{"formula": "monoclinic hafnium oxide", "case": "O_i-Nb_Hf associate, charge 0, spin 1/2, about C1 symmetry, nucleus: Hf with 7 O at 2.05 to 2.26 Å, 3.12 Å from the atom with the most spin", "xc": "r2SCAN on HSE06 geometries", "remark": "this charge is never the stable one", "site spin magnetisation (Voronoi-cell integration) [electrons]": -0.007}
{"formula": "3C-SiC", "sg": "F-43m", "case": "P on Si's site next to a vacancy of C, 3C polytype, charge +2, spin 1/2, about C3v symmetry, nucleus: Si with 4 C at 1.88 to 1.91 Å, 6.27 Å from the atom with the most spin, mean of 3 alike", "xc": "DD-PBE0 on HSE06 geometries", "site spin magnetisation (Voronoi-cell integration) [electrons]": 0.005}
{"formula": "diamond cubic Si", "sg": "Fd-3m", "case": "interstitial Cu, charge 0, spin 1/2, about Td symmetry, nucleus: Si with 4 Si at 2.35 to 2.36 Å, 9.73 Å from the atom with the most spin, mean of 12 alike", "xc": "PBEsol on HSE06 geometries", "remark": "probably depends on the cell's size", "site spin magnetisation (Voronoi-cell integration) [electrons]": 0.005}